Computed values

compound	case	method	remark	result
hydroxylated monoclinic HfO2(-111), with 2.3 terminal OH and 2.3 bridging OH per nm²	C atom (in a molecule with no bond to the surface; bonded to 3 H and C; one of 2 alike) of intact adsorbed Ru(EtCp)2, coverage 0.76 per nm²	r²SCAN ΔSCF on r²SCAN+rVV10 geometries	not checked against measurements	core-level C 1s binding-energy shift (relative to C bonded to 3 H and C in gaseous Ru(EtCp)2) -0.45 eV; initial-state part of the C 1s shift (relative to C bonded to 3 H and C in gaseous Ru(EtCp)2) 0.54 eV; final-state (screening) part of the C 1s shift (relative to C bonded to 3 H and C in gaseous Ru(EtCp)2) -0.99 eV
corundum (alumina)	Ge_Al–Ca_Al, charge +1, spin 1/2, about C1 symmetry, nucleus: Al with 6 O at 1.80 to 2.01 Å, 1.99 Å from the atom with the most spin	PBEsol on HSE06 geometries	-	Voronoi spin population of the atom -0.005 electrons
amorphous In-Ga-Zn oxide (In:Ga:Zn = 3:1:1)	Ga atom (bonded to 4 O; 2.95 Å from the defect) at an O vacancy with one H 2.2 Å away (charge -1; as H on metal; the missing O was bonded to 2 In and 1 Zn; the metals nearest to the vacant site are In at 1.6 Å, Zn at 1.7 Å, In at 2.4 Å, Ga at 3.3 Å and In at 3.5 Å)	HSE06 on r²SCAN geometries	such values missed their lab check; a learned potential made the glass; it may ionize in a larger cell; metals trap two of the electrons, and in HSE06 such forms are almost never as stable as charge +1	NQCC C_Q for Ga-71 26.3 MHz
clean InSb(110)	reaction Sb(CH3)3(g) → Sb(CH3)2* + CH3* (dissociative adsorption; Sb(CH3)2 goes to the Sb atom and CH3 to the In atom) at two bonded surface atoms (bare In and bare Sb), 1.80 nm² cell	transition-state theory on r²SCAN+rVV10	this method missed its lab check on barriers	base-10 logarithm of the per-site rate (s⁻¹, per free site) of barrier crossing from the gas at 1 Torr and 300 °C -7.4; base-10 logarithm of the per-site rate (s⁻¹, per free site) of barrier crossing from the gas at 1 Torr and 400 °C -6.2; base-10 logarithm of the per-site rate (s⁻¹, per free site) of barrier crossing from the gas at 1 Torr and 500 °C -5.3; lg(k/s⁻¹), adsorbed state → TS, at 300 °C -3.3; lg(k/s⁻¹), adsorbed state → TS, at 400 °C -1.0; lg(k/s⁻¹), adsorbed state → TS, at 500 °C 0.7